Computed values

When LaNi₄Ga₈ (space group I4/mmm) is calculated with r2SCAN meta-GGA, the CIE L* is 77, the colour parameter a* is 1, the CIELAB b* is 3 and the chroma in the CIE L*a*b* colour space is 3.

When Cs₃AgMn₂Br₈ (space group P3̄m1) is calculated with r2SCAN+U+rVV10, the T_MF is 4.6 K, the Θ_CW is -14 K and the magnon bandwidth W is 0.81 meV.